First-principles data

| Formula | Method | Hole barrier from the film into the substrate [eV] | Electron barrier from the substrate into the film [eV] |
|---|---|---|---|
| P2/c Lu2WO6(001) on R-3 SbI3(01-12) | r²SCAN+rVV10 with HSE06 band edges | -2.76 | -0.20 |
| Mg$_2$GeO$_4$(111) on Li$_2$PdO$_2$(011) | r²SCAN+rVV10 with HSE06 band edges | -1.80 | 0.21 |